## CH3NC(CH2)NCH* dissociation into CH3NCCH2* and HCN* on Ru(10-11)
r²SCAN+rVV10//rev-vdW-DF2 results
remark: not checked against measurements
reaction energy E_rxn, non-interacting separate adsorbates: -0.99 eV

## Si(100)-(2×1), with one Cl on each dimer atom, etch step (*Si)SiCl3 + *Si-Cl → *Si-*Si + SiCl4(g), where the two that stay were already bonded before the step (SiCl4 leaving, with a neighbour's Cl; once the site has reacted with 2 HCl), 1.18 nm² cell
HSE06-D3(BJ)//r²SCAN+rVV10 with a CCSD(T) cluster correction results
remark: not checked against measurements; includes the strain of a crowded layer
energy change of the surface reaction up to the adsorbed products, without desorption: 0.74 eV

## surface reaction AlI* ⟶ Al* + I* on the Al/Rh-terminated RhAl(110) slab
rev-vdW-DF2 results
remark: this method puts whole depositions too far uphill
reaction energy E_rxn, non-interacting separate adsorbates: 0.01 eV

## surface reaction CCCHCHCC_ads → CCHCHCC_ads + C_ads over Mo(110)
rev-vdW-DF2 results
remark: not checked against measurements
reaction energy E_rxn, non-interacting separate adsorbates: -0.12 eV

## the reaction H2* → 2 H* on Rh(111) precovered with 7.9 O per nm², 1.01 nm² cell
rev-vdW-DF2 results
remark: not checked against measurements; the search may have missed a lower arrangement of the layer
reaction energy E_rxn, non-interacting separate adsorbates: -0.32 eV

## 4H-SiC(11-20):H, reaction H* + H* → H2(g) (recombinative desorption) at two bonded surface atoms (Si-H and C-H), surface supercell of 1.07 nm²
rev-vdW-DF2//r²SCAN+rVV10 results
remark: not checked against measurements
reaction energy ΔEr to the isolated products: 2.86 eV
pre-desorption reaction energy (to adsorbed products): 2.78 eV
energy needed to release the adsorbed product into the gas phase: 0.08 eV

## bare TiN(100) slab, reaction [C5H4N]* + MoO2Cl2 → Cl* + [C5H4N]MoO2Cl* at a full inhibitor layer of pyridine (bound by pyridine → C5H4N* + ½ H2; 4.5 per nm²), less one molecule per cell,, supercell area of 1.78 nm²
optB88-vdW//r²SCAN+rVV10 results
remark: not checked against measurements; in the adsorbed product the ligand only bridges to the surface
final-state energy with products adsorbed, relative to reactants at infinite separation: -0.85 eV

## OH-terminated amorphous SiO2 (4.1 OH nm⁻²), reaction [C4H9O3P]H* + MoOCl4 → [C4H9O3P]MoOCl3* + HCl at a full inhibitor layer of butylphosphonic acid (bound by BuPO3H2 + OH* → PC4H10O3* + H2O; 3.4 per nm²), less one molecule per cell,, supercell area of 1.45 nm²
rev-vdW-DF2//r²SCAN+rVV10 results
remark: not checked against measurements; a chelated product may be lower; one patch of a glass that a learned potential made; the slab has a lower form
ΔE, separated reactants → separated products: 0.79 eV

## OH-terminated amorphous HfO2 (6.7 OH nm⁻²), reaction MoO2Cl2 → MoO2Cl* + Cl* at a full inhibitor layer of 3-hexyne (bound by hexyne + H* → C6H11*; 2.5 per nm²), supercell area of 1.19 nm²
rev-vdW-DF2//r²SCAN+rVV10 results
remark: not checked against measurements; one patch of a glass that a learned potential made
final-state energy with products adsorbed, relative to reactants at infinite separation: -0.48 eV

## surface decomposition of AlH2I* to AlH2* + I* on the Al termination of Al3Ti(110)
r²SCAN+rVV10//rev-vdW-DF2 results
remark: this method puts whole depositions too far uphill
reaction energy E_rxn, non-interacting separate adsorbates: 0.21 eV

## the reaction Ir(CH2CHCH2)3* → Ir(CH2CHCH2)2* + CH2CHCH2* on Ir(211)
r²SCAN+rVV10//rev-vdW-DF2 results
remark: this method puts whole depositions too far uphill
reaction energy E_rxn, non-interacting separate adsorbates: -1.48 eV

## bare (110) face of tungsten, reaction ZrCl4 → ZrCl3* + Cl* at a full inhibitor layer of (dimethylamino)trimethylsilane (bound by SiMe3(NMe2) → SiC5H14N* + ½ H2; 2.0 per nm²), supercell area of 1.48 nm²
rev-vdW-DF2//r²SCAN+rVV10 results
remark: not checked against measurements; the inhibitors move aside, over an unknown barrier
final-state energy with products adsorbed, relative to reactants at infinite separation: -1.95 eV

## the reaction cyclo[C(CH2CH3)CH2CH2CHCH]* → EtCpH* + H* on Al/Co-terminated CoAl(110), EtCpH: 1-ethylcyclopentadiene
rev-vdW-DF2 results
remark: not checked against measurements
reaction energy E_rxn, non-interacting separate adsorbates: -0.67 eV

## bare (0001) face of cobalt, reaction H2 → H* + H*, supercell area of 0.84 nm²
RPBE//r²SCAN+rVV10 results
remark: not checked against measurements
final-state energy with products adsorbed, relative to reactants at infinite separation: -0.71 eV

## cyclo[CH(SiCl)CHCHCHCH]* → C5H5* + SiCl* on the Si-terminated (011) surface of MnP-type RhSi (b < a < c)
RPBE//rev-vdW-DF2 results
remark: not checked against measurements
reaction energy E_rxn, non-interacting separate adsorbates: -0.03 eV

## dissociation of adsorbed Ta(CH3OH)(CH3O)(NH) to adsorbed Ta(CH3O)(NH) and CH3OH on N-terminated ε-TaN(10-11)
rev-vdW-DF2 results
remark: this method puts whole depositions too far uphill
reaction energy E_rxn, non-interacting separate adsorbates: -0.35 eV